Computed values

A surface O atom (bonded to Si, and to B of the adsorbate; 0.5 Å below the adsorbate-free surface's top heavy atom; one of 2 alike) beside the adsorbed product of the step O-H* + O-B(OH)2* → (O)2B(OH)* + H2O (earlier: BCl3 binds at O-H and loses Cl as HCl, then H2O replaces the grafted group's Cl with OH, releasing HCl (twice)) on a-SiO2 with OH coverage of 4.1 nm⁻² (areal coverage of 0.69 per square nanometer) was studied in r2SCAN+rVV10 (remark: one small patch, and a learned potential made the glass; the surface is metastable, as it has a lower form; the product may have lower forms), where its bond length O-Si equals 1.62 Å and its bond length O-B (to the adsorbate) equals 1.37 Å.